With PET-MAD-S 1.6 (machine-learned potential), we obtain for TaAgCu$_{2}$ (Fm$\bar{3}$m) a K$_{0}$ of 162 GPa.
Calculations on Sr2TlInBrCl5 (P1) with GGA-PBEsol yield a formation energy per atom of -1.83 eV per atom.